DFT results

With PET-OMat-S (machine-learned potential), we obtain for Ge3Sn4 (P-3m1, #164) a mean atomic volume of 25.8 A^3/atom.

With DFT-HSE06, we obtain for Ca4PS2Cl (I4/mmm) a mean atomic volume of 24.0 A^3/atom.

With HSE06+D3, we obtain for O2BrF (Cc, #9) (under an applied pressure of 3 GPa) a longest Br bond length in the first coordination shell of 1.598 angstrom and a change in cell volume of -15.86 %.

Calculations on 1T-NiTe2 (P-3m1) with DFT (LDA) yield a density of states N(E) averaged over approximately E_F ± 0.2 eV of 0.550 states/eV per atom and a mean carrier speed at the Fermi energy of 5.745 10⁵ m/s.

When unstrained BeO (P63mc) is measured, the band gap is 10.6 eV. With GW (G₀W₀@PBEsol), we obtain for BeO (P42/mnm) (+1% biaxial strain in the (001) plane) a theoretical smallest direct gap of 9.807 eV.

Calculations on SiO2 (P-3m1, #164) with rev-vdW-DF2 yield a 50th-percentile optical transition energy of 13.68 eV.

Calculations on TaNbPd (P4/nmm) with MS-B86bl yield a density of states N(E) averaged over approximately E_F ± 0.2 eV of 0.762 states/eV per atom.

With PET-OMat-S (machine-learned potential), we obtain for GdCuSTe (R-3m) (+0.5% uniaxial strain along [0001]) a mean atomic volume of 24.3 A^3/atom.